First-principles data

Mg2InAl3O8 (C2/m) by PBE0 => calculated widest gap near the Fermi level 6.098 eV, calculated gap between filled and empty levels 6.098 eV
Al2CaO4 (P2_1/m, monoclinic), substitutional Be on the Al site (site 2 of 2), substituted fraction x = 1/8 by PBEsol+SOC (remark: doubtful) => net spin moment of the cell 0.371 μB, largest spin moment on one atom 0.117 μB, largest orbital moment on one atom, in size 0.002 μB
Cs5Br3I2 (C2/m, monoclinic), substitutional S on the I site, substituted fraction x = 1/6 by DFT (r2SCAN) => net spin moment of the cell 1 μB, largest spin moment on one atom 0.923 μB
Ag2Zn10Cu12Au3 (C2/m, monoclinic), two solute atoms near each other by hybrid DFT (HSE06) (remark: doubtful: it includes the strain energy of another functional's geometry) => interaction energy of the pair (negative for attraction) 0.058 eV
Ir3Rh (Pm-3m), (111) surface, 4.4 Å film by DFT-LDA (remark: doubtful: it includes the strain energy of another functional's geometry) => surface energy 3.1 J/m²
BaKSb (P31m, trigonal), neutral native Ba interstitial, vs. pure elements, 27 atoms/cell by hybrid DFT (HSE06) (remark: doubtful: it includes the strain energy of another functional's geometry) => formation energy 1.9 eV
CrN2 (P-6m2, hexagonal), (11-20)-oriented surface, 8.0 Å slab by DFT (PBEsol) => magnetic moment 0.2 μB per atom
Sc2Pd2Ge3 (P21/m), neutral H interstitial, 28-atom cell by BEEF-vdW => density of states within about 0.4 eV of the Fermi level 0.448 states/eV per atom
Ca5Mg4Al (P4/mmm), neutral Al vacancy, 40-atom cell by DFT-LDA => density of states within about 0.4 eV of the Fermi level 0.771 states/eV per atom
Fe2Ba2OSe2F2 (I4/mmm, tetragonal), (100)-oriented surface, 6.2 Å slab by DFT (PBEsol) => calculated band gap 0.0 eV
Zn3Pd2Sc (P6/mmm, hexagonal), substitutional Pt on the Pd site, 25% Pt substitution by DFT (r2SCAN) => lattice constant a 5.083 Å, lattice constant c 4.295 Å, mean distance from the doped site to its 12 nearest neighbours 2.769 Å, change in volume per atom 0.112 %
Mo2Nb2S7Se (P3m1, trigonal), substitutional Br on the S site (site 1 of 7), substituted fraction x = 1/21 by r2SCAN+D3(BJ) => lattice constant a 3.267 Å, lattice constant c 24.78 Å, mean distance from the doped site to its 3 nearest neighbours 2.653 Å, change in volume per atom 0.843 %